Simulation summary

crystal & space group & case & method & remark & result \\
\hline
ZrTiSn & - & (001) film, about 8 Å thick (on the ordered crystal's own axes) & DFT-LDA & - & magnetic moment 0.0 Bohr magnetons per atom \\
monoclinic ordered ScTa$_{0.5}$Nb$_{0.5}$O$_{4}$ & C2, no. 5 & - & r²SCAN+D3(BJ)-ATM & - & computed maximum gap around the Fermi energy 3.886 eV; computed ε(lowest unoccupied) − ε(highest occupied) 3.886 eV \\
monoclinic ordered In$_{0.375}$Al$_{0.625}$P$_{0.75}$Sb$_{0.25}$ & Cm, no. 8 & neutral point defect Vac$_{\mathrm{In}}$ (site 1 of 3), 48-atom cell, from the pure elements & WC & doubtful: it includes the strain energy of another functional's geometry & formation energy 2.8 eV \\
tetragonal PtAgCu$_{6}$ & P4/mmm, no. 123 & point defect Pd$_{\mathrm{Ag}}$, 1 in 4 & HSE06 hybrid DFT & - & average DOS within approximately ±0.4 eV of the Fermi level 0.193 states/eV per atom \\
tetragonal HfCuGe$_{2}$ & P4/nmm, no. 129 & (100) surface, 7.5 Å film & HSE06 hybrid DFT & - & WF 4.4 eV \\
BaSrIr2 & Pmc21 & - & LAK & - & average DOS within approximately ±0.4 eV of the Fermi level 0.483 states/eV per atom \\
Hf2ZrSnS8 & Pm & sheet, 1 layer & r²SCAN+D3(BJ) & - & ⟨d$_{NN}$⟩ 2.534 Å; thickness between the outermost atoms 3.125 Å; a-axis lattice constant 3.642 Å; lattice parameter b 12.68 Å \\
rhombohedral V$_{2}$HfTa$_{2}$C$_{5}$ & R3m, no. 160 & neutral point defect Va$_{\mathrm{C}}$ (next to 6 Ta), 40-atom cell, from the pure elements & DFT (PBEsol) & - & formation energy 0.7 eV \\
tetragonal NiCu$_{6}$Zn & P4/mmm, no. 123 & point defect Li$_{\mathrm{Cu}}$ (site 1 of 2), 1 in 24 & r2SCAN meta-GGA & - & a-axis lattice constant 5.082 Å; cell parameter along the c axis 3.567 Å; mean distance between the dopant and its 12 nearest neighbours 2.544 Å; atomic volume change ΔΩ/Ω$_{0}$ 0.104 % \\
tetragonal ordered AlAs$_{0.75}$Sb$_{0.25}$ & I$\bar{4}$2m, no. 121 & point defect Se$_{\mathrm{Sb}}$, 1 in 4 & r²SCAN+D3(BJ) & doubtful: it includes the strain energy of another functional's geometry & substitution energy E$_{sub}$ -0.2 eV \\
orthorhombic copper(III) oxide & Fdd2, no. 43 & (010) surface, 14.9 Å film & r²SCAN+D3(BJ) & - & γ$_{surf}$ 1.6 J m⁻² \\
monoclinic La$_{4}$BBrCl$_{4}$ & C2/m, no. 12 & - & HSE06 hybrid DFT & - & computed E$_{gap}$ 0.0 eV \\
Mg3Cd3S4Te2 & Cm & neutral Mg interstitial, 36-atom cell & DFT (PBEsol) & doubtful & net spin magnetic moment per cell 0.248 μ_B; maximum spin magnetic moment on a single atom 0.063 μ_B \\
orthorhombic LaZn$_{2}$GaAl & Imm2, no. 44 & - & HSE06 hybrid DFT & - & average DOS within approximately ±0.2 eV of the Fermi level 0.243 states/eV per atom \\
InGa2Al3Sb6 & Cm & Hg substituting for Ga (site 2 of 2), 1 in 6 & BLYP & doubtful: it includes the strain energy of another functional's geometry & substitution energy E$_{sub}$ 0.8 eV \\
rhombohedral RbAlSbH & R3m, no. 160 & (11$\bar{2}$0) surface, 17.5 Å film & r²SCAN+SOC & - & conduction band minimum below the vacuum level 2.3 eV \\
hexagonal ScAl$_{2}$ & P6$_{3}$/mmc, no. 194 & point defect Ta$_{\mathrm{Sc}}$, 1 in 12 & TASK & - & average DOS within approximately ±0.4 eV of the Fermi level 0.449 states/eV per atom \\
orthorhombic Rb$_{4}$AuBr$_{3}$ & Cmmm, no. 65 & - & HSE06 hybrid DFT & - & a-axis lattice constant 9.941 Å; lattice parameter b 14.04 Å; cell parameter along the c axis 4.953 Å \\
tetragonal V$_{5}$B$_{2}$C & I4/mcm, no. 140 & neutral point defect Va$_{\mathrm{B}}$, 32-atom cell & HSE06 hybrid DFT & - & average DOS within approximately ±0.4 eV of the Fermi level 0.316 states/eV per atom \\
Ca8As5P & I-4 & neutral As interstitial, 28-atom cell, from the pure elements & DFT-LDA & doubtful: it includes the strain energy of another functional's geometry & formation energy -0.1 eV \\
Ag2HgGeTe4 & I-4 & neutral Hg vacancy, 32-atom cell, from the pure elements & optB88-vdW & doubtful: it includes the strain energy of another functional's geometry & formation energy 0.7 eV \\
trigonal HfTi$_{2}$C$_{2}$N & P3m1, no. 156 & - & HSE03+SOC & - & average DOS within approximately ±0.2 eV of the Fermi level 0.170 states/eV per atom \\
monoclinic Mg$_{5}$VO$_{6}$ & C2/m, no. 12 & (010) surface, 13.4 Å film & r²SCAN+D3(BJ)-ATM & - & maximum spin magnetic moment on a single atom 2.373 μ_B \\
monoclinic Cs$_{3}$Bi$_{2}$ & C2/c, no. 15 & point defect Sn$_{\mathrm{Bi}}$, 25% Sn & WC & - & average DOS within approximately ±0.4 eV of the Fermi level 0.819 states/eV per atom \\
hexagonal WRh$_{3}$ & P6$_{3}$/mmc, no. 194 & point defect Cd$_{\mathrm{Rh}}$, 1 in 18 & r²SCAN+rVV10 & - & substitution energy E$_{sub}$ 1.6 eV \\
rhombohedral ScPd$_{4}$Ga$_{2}$Al & R$\bar{3}$m, no. 166 & (10$\bar{1}$0) surface, 5.1 Å film & rev-vdW-DF2 & - & WF 4.4 eV \\
Pt$_{4}$Au & - & thin film exposing the (101) face, about 10 Å thick ({531} on the underlying cubic axes), with Ni for the outermost Pt & DFT (PBEsol) & - & WF 5.0 eV \\
tetragonal Ca$_{2}$Cu$_{4}$ZnGe$_{3}$ & P$\bar{4}$m2, no. 115 & point defect Ga$_{\mathrm{Zn}}$, 1 in 4 & DFT (PBEsol) & - & substitution energy E$_{sub}$ -0.4 eV \\
trigonal HfZrVS$_{6}$ & P312, no. 149 & 2D form, 2 layers & rVV10 & - & ⟨d$_{NN}$⟩ 2.455 Å; thickness between the outermost atoms 8.636 Å; mean layer spacing 5.741 Å \\
TeBr4 & P-1 & neutral Te vacancy, 30-atom cell & HSE06+D3(BJ) & - & computed maximum gap around the Fermi energy 2.233 eV; computed ε(lowest unoccupied) − ε(highest occupied) 2.233 eV \\
tetragonal TiNbRu$_{6}$ & P4/mmm, no. 123 & neutral point defect Ru$_{\mathrm{Nb}}$, 32-atom cell, from the pure elements & HSE06 hybrid DFT & doubtful: it includes the strain energy of another functional's geometry & formation energy 1.3 eV \\
tetragonal ordered LaIn$_{0.5}$Ga$_{0.5}$ & P4/mmm, no. 123 & point defect Cu$_{\mathrm{Ga}}$, 1 in 8 & r2SCAN meta-GGA & - & substitution energy E$_{sub}$ 1.1 eV \\